Calculated properties

According to DFT-r2SCAN, Sc9Co4Ga2Si (space group P4/mmm) has a shear modulus of 52 GPa and an elastic modulus of 130 GPa.
At the DFT-HSE06 level, Te₄O₉ (space group No. 148) shows a computed band gap Eg of 3.61 eV.
According to DFT-r2SCAN, the (110) Nb₃Ru surface (space group No. 225) has a surface energy of 2.55 J/m².
At the r²SCAN+rVV10 level, the (112̄0) ZnGeTe₂ surface (space group No. 156) shows an ionization potential (IP) of 5.10 eV.
At the DFT-r2SCAN level, ScGa₅(BO₃)₆ (space group No. 147) shows a magnetic moment of 0.00 Bohr magnetons per atom.
According to DFT-r2SCAN, RhZr₂Te₆ (space group No. 164) has a volume per atom of 29.7 Å3/atom.
According to DFT-r2SCAN, disilicon carbide (space group No. 122) has a shear modulus of 96 GPa and an elastic modulus of 234 GPa.
According to DFT-r2SCAN, Y6WO12 (space group R-3) has a density of 5.89 g/cm³, a formation energy ΔEcp relative to the most competing phases of -9 meV atom⁻¹ and an atomisation energy per atom of 7.14 eV atom⁻¹. In the lab, Y6WO12 (Fm-3m) shows a density of 6000 kg/m³.
According to DFT-HSE06, LiHf₂N₃ (space group No. 71) has a computed band gap Eg of 1.61 eV.
According to r²SCAN+rVV10, Zr₂O₂SeS (space group No. 4) has a magnetic moment of 0.00 Bohr magnetons per atom.
At the DFT-r2SCAN level, Ir₂SnSb₂ (space group No. 194) shows a volume per atom of 21.0 Å3/atom.
At the DFT-HSE06 level, Ca₃MgTe₄ (space group No. 65) shows a computed band gap Eg of 2.22 eV.